crystal	case	functional	remark	²⁹Si Fermi contact term [MHz]	A_dip(²⁹Si) (A∥ = A_iso + 2A_dip) [MHz]
Si-I	pair made of substitutional Au and a Fe interstitial, charge -1, spin 2, about Cs symmetry, nucleus: Si with 3 Si at 2.33 to 2.34 Å, 1 Au at 2.41 Å and 1 Fe at 2.88 Å, 2.88 Å from the atom with the most spin	DD-PBE0 on HSE06 geometries	the ground state is unsure; the isotropic part lacks core polarization	-14.0	-1.30
4H-CSi	pair made of Mg replacing Si and Mg replacing Si, 4H polytype, charge +1, spin 5/2, on the hexagonal site of Si and the quasi-cubic site of Si, about Cs symmetry, nucleus: Si with 4 C at 1.84 to 1.88 Å, 3.89 Å from the atom with the most spin, mean of 2 alike	DD-PBE0 on HSE06 geometries	the isotropic part lacks core polarization	9.29	-0.19